Computed values

With DFT-r2SCAN, we obtain for the LiMn3O6 (0 1 0) surface (C2/c) an E_surf of 0.9 J/m2.
With DFT-r2SCAN, we obtain for the Nb5Ge3 (1 1 1) surface (I4/mcm) an E_surf of 2.1 J/m2.
Calculations on the Sr2InF7 (1 0 -2) surface (P2_1/c) with DFT-r2SCAN yield an E_surf of 0.6 J/m2.
Calculations on the anatase-type zirconium(IV) oxide (1 0 2) surface (I4_1/amd) with DFT-r2SCAN yield an E_surf of 1.2 J/m2. Measurements on ZrO2 (amorphous) find a mean surface energy of 0.7 J/m² (surface enthalpy, derived from experimental data).
With DFT-r2SCAN, we obtain for the (10-10) surface of Bi6IrO12 (R-3) an E_surf of 0.4 J/m2.
With DFT-r2SCAN, we obtain for the MgZr2Ga2 (1 1 1) surface (P4/mbm) an E_surf of 1.8 J/m2.
With r2SCAN+rVV10, we obtain for the Cs2TeS2 (0 0 1) surface (Cmc2_1) an E_surf of 0.3 J/m2.
Calculations on the Mg3Ti2O7 (1 0 0) surface (Cmc2_1) with DFT-r2SCAN yield an E_surf of 1.2 J/m2.
Calculations on the Sc4CoNi2 (0001) surface (R-3m) with DFT-r2SCAN yield an E_surf of 1.0 J/m2.
Calculations on the Ag2CdSiTe3S (0 0 1) surface (Cm) with DFT-r2SCAN yield an E_surf of 0.2 J/m2.
Calculations on the pyrochlore Hg2Nb2O7 (2 1 1) surface with DFT-r2SCAN (remark: may be polar) yield an E_surf of 1.1 J/m2.
With r2SCAN+rVV10, we obtain for the (011) surface of CsAuTe (Pmma) an E_surf of 0.3 J/m2.
With DFT-r2SCAN, we obtain for the (11-1) surface of Ti2TaC2 (C2/c) an E_surf of 2.6 J/m2.
Calculations on the wurtz-stannite CZSiS (0 1 0) surface with DFT-r2SCAN yield an E_surf of 0.3 J/m2.
With DFT-r2SCAN, we obtain for the (10-11) surface of InSnO2 (R-3m) an E_surf of 0.7 J/m2.
Calculations on the Th2Tl (3 2 1) surface (I4/mcm) with DFT-r2SCAN yield an E_surf of 1.2 J/m2.